First-principles data

| Formula | Space group | Method | Result |
|---|---|---|---|
| monoclinic NiSn3(PO4)4 | Pm, no. 6 | r2SCAN+U | electron density of states mass 1.1 m_e; effective density of conduction states at 300 K 2.8e+19 per cm³; distance to the next conduction band of its spin 0.41 eV; hole mass 2.0 m_e; hole density of states mass 3.7 m_e; effective density of valence states at 300 K 1.8e+20 per cm³ |
| Ir(SH)Se | P3m1 | r2SCAN+rVV10 | electron density of states mass 1.9 m_e; effective density of conduction states at 300 K 6.4e+19 per cm³; distance to the next conduction band 0.73 eV; hole mass 0.92 m_e; hole density of states mass 4.0 m_e; effective density of valence states at 300 K 2e+20 per cm³ |